formula & system & functional & remark & result \\
\hline
adsorbed CO$_{2}$ on tetragonal MoSi$_{2}$(112) (Si termination, 12.1 O/nm² preadsorbed) & surface cell area 1.24 nm² & optB88-vdW//rev-vdW-DF2 & the same calculation in rev-vdW-DF2 missed its lab check on clean surfaces; the surface itself rearranges; the layer rearranges into a higher form than its reference, and a lower one may exist; the layer has a lower arrangement that the search missed; may include a further rebuilding of the surface & adsorption energy, with more negative values meaning stronger binding -0.23 eV; adsorption energy penalty vs. the clean surface (positive = weaker binding) 0.60 eV \\
CH$_{3}$CH$_{2}$OH adsorbate on Ir(111) with an existing adlayer of 1.9 C5H4Me per nm² & surface cell area 1.61 nm² & RPBE//rev-vdW-DF2 & the same calculation in rev-vdW-DF2 missed its lab check on clean surfaces & adsorption energy, with more negative values meaning stronger binding 0.34 eV \\
Cl-precovered Rh(211) (5.6 Cl per nm²) with adsorbed O$_{2}$ & surface cell area 1.07 nm² & r2SCAN+rVV10//rev-vdW-DF2 & the same calculation in rev-vdW-DF2 missed its lab check on clean surfaces; an adsorbed state may be short-lived; the slab's lower magnetic state isn't used & adsorption energy, with more negative values meaning stronger binding -1.11 eV \\
TaCl5 adsorbed on GaN(0001), with NH2 on three in four of the top Ga atoms and NH3 on the rest & coverage 0.95 per nm², intact & HSE06-D3//r2SCAN+rVV10 & not checked against measurements; the slab has an unscreened polarization field & E$_{ad}$ (negative values indicate attraction to the surface) -0.82 eV \\
adsorbed (CH$_{3}$)$_{3}$CNH$_{2}$ on a molybdenum (110) surface already covered with 1.7 ethylbenzene molecules per square nanometer & 1.75 nm² cell, PhEt: ethylbenzene & rev-vdW-DF2 & this method missed its lab check on clean surfaces; the search may have missed a lower arrangement of the layer & adsorption energy, with more negative values meaning stronger binding -1.13 eV \\
PH$_{3}$ adsorbed on amorphous Si$_{3}$N$_{4}$ with 4.3 F and 4.3 NH per nm² & molecular adsorption, coverage 0.86 nm⁻² & HSE06-D3//r2SCAN+rVV10 & not checked against measurements; one small patch, and a learned potential made the glass; the surface is metastable, as it has a lower form & E$_{ad}$ (negative values indicate attraction to the surface) -0.44 eV \\
Al(CH$_{3}$)$_{2}$Cl adsorbed on Al-terminated RuAl(100) precovered with 2.5 (EtCp) per nm² & surface cell area 1.61 nm² & RPBE//rev-vdW-DF2 & the same calculation in rev-vdW-DF2 missed its lab check on clean surfaces; the search may have missed a lower arrangement of the layer & adsorption energy, with more negative values meaning stronger binding 1.06 eV \\
Ni(Me-amd)2 adsorbed on Ni/Si-terminated NiSi(010) (axes b < a < c) & Me-amd: N,N'-dimethylacetamidinate & optB88-vdW//rev-vdW-DF2 & the same calculation in rev-vdW-DF2 missed its lab check; the surface itself rearranges; some starts fell apart, so it may be short-lived & adsorption energy, with more negative values meaning stronger binding -4.86 eV; E$_{form}$ using solid Ni and CH$_{4}$, NH$_{3}$ and H$_{2}$ gases as references 5.35 eV \\
adsorbed cyclo[CH$_{2}$CH$_{2}$CH$_{2}$CH$_{2}$CH$_{2}$] on θ-phase CuAl$_{2}$(101) with Al/Cu termination & - & optB88-vdW//rev-vdW-DF2 & the same calculation in rev-vdW-DF2 missed its lab check & adsorption energy, with more negative values meaning stronger binding -0.47 eV; ΔE$_{f}$ [CH$_{4}$(g)/H$_{2}$(g) reference] 3.01 eV \\
Al(N(CH$_{3}$)$_{2}$)2Br adsorbed on Al-terminated D0₂₃-ZrAl$_{3}$(110) & - & rev-vdW-DF2 & this method missed its lab check & adsorption energy, with more negative values meaning stronger binding -3.04 eV; reaction energy of formation from solid aluminum and the gases HBr, CH$_{4}$, NH$_{3}$ and H$_{2}$ -0.85 eV \\
Co(Me-amd)2 adsorbed on Co/Si-terminated CoSi(100) precovered with 3.8 I per nm² & 1.56 nm² cell, Me-amd: N,N'-dimethylacetamidinate & r2SCAN+rVV10//rev-vdW-DF2 & the same calculation in rev-vdW-DF2 missed its lab check on clean surfaces; the energy of spin polarization is rev-vdW-DF2's; the search may have missed a lower arrangement of the layer; the slab's lower magnetic state isn't used; may be bound too weakly, as this method favours another spin & adsorption energy, with more negative values meaning stronger binding -4.82 eV; adsorption energy penalty vs. the clean surface (positive = weaker binding) 0.16 eV \\
SiH$_{3}$Cl adsorbed on silicon-terminated RhSi(011) with the MnP structure (lattice axes b < a < c) and a precoverage of 12.6 Si per nm² & surface cell area 1.58 nm² & r2SCAN+rVV10//rev-vdW-DF2 & the same calculation in rev-vdW-DF2 missed its lab check on clean surfaces; the search may have missed a lower arrangement of the layer & adsorption energy, with more negative values meaning stronger binding -0.36 eV \\
NH$_{3}$ surface species on a Ni$_{2}$Al$_{3}$(10$\bar{1}$1) slab with aluminum termination & - & r2SCAN+rVV10//rev-vdW-DF2 & the same calculation in rev-vdW-DF2 missed its lab check & adsorption energy, with more negative values meaning stronger binding -1.23 eV \\
PH$_{3}$ adsorbed on low-cristobalite SiO$_{2}$(101) with a surface OCH$_{3}$ density of 4.9 nm⁻² & molecular adsorption, coverage 0.61 nm⁻² & rev-vdW-DF2//r2SCAN+rVV10 & not checked against measurements & E$_{ad}$ (negative values indicate attraction to the surface) -0.15 eV \\
SiH$_{2}$Cl$_{2}$ adsorbed on Si-terminated Mo$_{3}$Si(110) precovered with 14.8 F per nm² & surface cell area 1.35 nm² & r2SCAN+rVV10//rev-vdW-DF2 & the same calculation in rev-vdW-DF2 missed its lab check on clean surfaces; the surface itself rearranges; the layer rearranges into a lower form than its reference; it may split as it lands; may include a further rebuilding of the surface & adsorption energy, with more negative values meaning stronger binding -0.35 eV \\
acetylacetone (enol) adsorbed on AlN(10-10), with one F on each top Al and one H on each top N & coverage 1.08 per nm², intact & HSE06-D3//r2SCAN+rVV10 & not checked against measurements & E$_{ad}$ (negative values indicate attraction to the surface) -0.80 eV \\
MoCl$_{5}$ on the Ge(100)-(2×1):H surface, one H on every dimer atom & molecular adsorption, coverage 0.78 nm⁻² & RPBE-D3//r2SCAN+rVV10 & not checked against measurements; the gap nearly closes, so it's sensitive to the cell and method & E$_{ad}$ (negative values indicate attraction to the surface) -0.98 eV \\
ZrCp(NMe2)3 adsorbed on bare Si0.5Ge0.5(100), with buckled dimers (p(2×2)) & molecular adsorption, coverage 0.82 nm⁻² & HSE06-D3//r2SCAN+rVV10 & the same calculation in r2SCAN+rVV10 missed its lab check; partly dissociated, with a bond stretched by over 18%; one random arrangement of the alloy & E$_{ad}$ (negative values indicate attraction to the surface) -3.41 eV \\
Co(acac)3 adsorbed on Si-terminated CoSi2(111) precovered with 6.1 Co per nm² & 1.49 nm² cell, acac: acetylacetonate & rev-vdW-DF2 & this method missed its lab check on clean surfaces & adsorption energy, with more negative values meaning stronger binding -2.30 eV; adsorption energy penalty vs. the clean surface (positive = weaker binding) -1.37 eV \\
SiMe3Cl adsorbed on bare NiO(100) & coverage 0.73 per nm², intact & r2SCAN+rVV10 in VASP & not checked against measurements; no Hubbard U & E$_{ad}$ (negative values indicate attraction to the surface) -0.80 eV \\
NO on Al/Cu-terminated η2-CuAl(001) (axis setting b < c < a) & - & RPBE//rev-vdW-DF2 & the same calculation in rev-vdW-DF2 missed its lab check & adsorption energy, with more negative values meaning stronger binding -1.79 eV; ΔE$_{f}$ (vs. NH$_{3}$(g), H$_{2}$O(g), H$_{2}$(g)) 2.30 eV \\
ClF$_{3}$ adsorbed on aminated monoclinic HfO$_{2}$ (001) with surface densities of 3.8 bridging NH$_{2}$ and 3.8 bridging OH per nm² & molecular adsorption, coverage 0.95 nm⁻² & r2SCAN+rVV10 & not checked against measurements; the surface is metastable, as it has a lower form; at best metastable, as a reacted form is lower in r2SCAN+rVV10 & E$_{ad}$ (negative values indicate attraction to the surface) -0.88 eV \\
Ti(N(CH3)2)2Cl2 adsorbed on Si-terminated C54-TiSi2(111) precovered with 8.8 Si per nm² & surface cell area 1.82 nm² & RPBE//rev-vdW-DF2 & the same calculation in rev-vdW-DF2 missed its lab check on clean surfaces; the search may have missed a lower arrangement of the layer & adsorption energy, with more negative values meaning stronger binding 0.46 eV \\
ZrCl$_{4}$ adsorbed on hydroxylated α-Al$_{2}$O$_{3}$(1$\bar{1}$02), with 4.1 terminal OH and 4.1 bridging OH per nm² & molecular adsorption, coverage 0.82 nm⁻² & HSE06-D3//r2SCAN+rVV10 & not checked against measurements; a bond of the surface opens & E$_{ad}$ (negative values indicate attraction to the surface) -3.76 eV \\